{"compound": "CoHo3O6", "space_group": "Cmc21", "system": "(110) face", "method": "HSE06, as a correction to r2SCAN+rVV10", "remark": "4f levels left out", "HSE06-calculated ionization energy (IE) [eV]": 6.03, "HSE06 electron affinity [eV]": 2.76}
{"compound": "Pd2Th3Si4", "space_group": "C2/m", "method": "r2SCAN, harmonic", "lowest zone-centre optical mode frequency calculated with r2SCAN (negative if imaginary) [cm⁻¹]": 70, "highest optical phonon frequency at the Gamma point calculated with r2SCAN without LO/TO splitting [cm⁻¹]": 402, "softest cell-doubling zone-boundary phonon in r2SCAN (imaginary frequencies given as negative) [cm⁻¹]": 49, "frequency of the leading phonon instability in r²SCAN (negative, 0 if no mode is unstable) [cm⁻¹]": 0, "maximum phonon energy ħω_max (r²SCAN) [cm⁻¹]": 409, "mean vibrational frequency from the r²SCAN functional [cm⁻¹]": 181}
{"compound": "RbNa3Li12Si4O16", "space_group": "I4/m", "method": "r²SCAN", "α_V/3 at 300 K (r2SCAN, full QHA) [10⁻⁶/K]": 18.8, "r²SCAN fraction of the positive part of CTE(300 K) compensated by modes with γ_i < 0 [%]": 0.00}
{"compound": "Ni3In", "space_group": "P63/mmc", "system": "(10-10) surface", "method": "r²SCAN", "r2SCAN molecular adsorption energy of H2S [eV]": -0.63}
{"compound": "Cu3PdLa2", "space_group": "Fmmm", "method": "r²SCAN", "magnetization M [μ_B/atom]": 0.00}
{"compound": "TlAsO3", "space_group": "R-3", "method": "HSE", "calculated smallest valence-to-conduction band separation at the same k-point [eV]": 3.82}
{"compound": "scheelite-type yttrium vanadate", "space_group": "I41/a", "system": "interstitial Ag atom", "method": "the study of a defect in HSE06 (with r2SCAN's lattice and size correction)", "E_C − E_D (HSE06) [eV]": 1.52, "ionisation energy of the defect's deepest level with respect to the nearer band edge (HSE06) [eV]": 1.52}
{"compound": "Dy2TeS2", "space_group": "Immm", "method": "derived from a search for surface states (r2SCAN)", "remark": "may differ on a face or cut of like energy; 4f levels left out", "surface-to-bulk band gap ratio (semilocal DFT) [%]": 100}
{"compound": "ferberite (ferrous tungstate)", "method": "HSE", "magnetization M [μ_B/atom]": 0.00}
{"compound": "Pt3Pd", "space_group": "I4/mmm", "method": "r²SCAN", "formation energy per atom [eV/atom]": -0.03}
{"compound": "La5Ga", "space_group": "C2/m", "method": "r²SCAN", "calculated bandgap energy [eV]": 0.00}
{"compound": "B2 InPd", "system": "(110) face", "method": "RPA, on RPBE's structures", "adsorption energy of CO in the random phase approximation [eV]": -0.17}
{"compound": "AgSrAsO4", "space_group": "Cmcm", "method": "HSE", "calculated bandgap energy [eV]": 3.18}
{"compound": "dicalcium stannate (Ca2SnO4)", "space_group": "Pbam", "system": "ion: O, by: vacancy, directions: 1", "method": "HSE06 (on a learned potential's structures, which DFT didn't relax again where its forces were small, with any size correction from that potential's own relaxations, and in HSE06's lattice)", "remark": "here with no correction for the supercell's size", "O vacancy migration barrier along the lowest-energy path (HSE06) [eV]": 0.90}
{"compound": "Sc4Hf3O12", "space_group": "P-1", "system": "Co on Sc's site", "method": "the study of a defect (r2SCAN, against HSE06's band edges)", "defect formation energy E_f (E_F at midgap, most favorable chemical potentials) [eV]": 0.46}
{"compound": "Ga2SrAs2", "space_group": "P2/m", "method": "r2SCAN+rVV10", "rigidity modulus [GPa]": 42, "elastic modulus [GPa]": 101}